DFT (PBE) gives NaMgNdHg in F-43m (-2% [001] uniaxial strain) (remark: not the ground state) a density of states within about 0.2 eV of the Fermi level of 4.734 states/eV per atom, a mean Fermi velocity of 0.639 10⁵ m/s, a spin polarisation near the Fermi level of 79.35 % and a largest spin moment on one atom of 3.479 μB. DFT (PBE) gives C54 TiSi2 in Fddd (+2.25% biaxial strain in the (001) plane, other dimensions held) a mean distance to the nearest neighbour of 2.560 Å, a shortest distance from Ti to its first shell of neighbours of 2.574 Å and a longest distance from Ti to its first shell of neighbours of 2.842 Å. AM05 gives rutile SnO2 in P42/mnm (+3.6% shear strain between [100] and [001]) a calculated smallest direct gap of 0.321 eV. When unstrained SnO2 (P42/mnm) is measured, the band gap is 3.6 eV (bulk). PET-OMAD-S (machine-learned potential) gives Sn2Ge2Se3Te in P4/mmm a volume of 25 Å³ per atom. revPBE gives β-divanadium nitride in P-31m (-0.5% [11-20] uniaxial strain) a density of states within about 0.2 eV of the Fermi level of 0.538 states/eV per atom. revPBE gives Al3PAsSb in Imm2 (remark: doubtful: it includes the strain energy of another functional's geometry) an energy of formation of -0.4 eV per atom. MACE-MPA-0 (machine-learned potential) gives YPdGaO4 in I4mm an elastic constant C11 of 287.6 GPa, an elastic constant C12 of 150.8 GPa, an elastic constant C13 of 28.43 GPa, an elastic constant C33 of 99.40 GPa and an elastic constant C44 of -10.06 GPa. GW (G0W0 from PBE) predicts that rutile hafnium(IV) oxide (biaxial ε_∥ = +2%, (001) plane) has a calculated band gap of 5.6 eV. When unstrained HfO2 (phase not stated) is measured, the band gap is 5.8 eV (approximate value). HSE06@PBE gives cubic caesium lead fluoride in Pm-3m (biaxial ε_∥ = +0.75%, (001) plane) a calculated smallest direct gap of 4.007 eV. DFT (r2SCAN) gives Rb2Sr8Si3S5 in Fmm2 a volume of 32 Å³ per atom. rSCAN gives hafnium titanate in I-4m2 a hole mass (harmonic mean over directions) of 2.671 m_e. SevenNet-l3i5 (machine-learned potential) predicts that silicon(IV) oxide in P6222 has an energy relative to the C2/c structure of 2.14 meV/atom.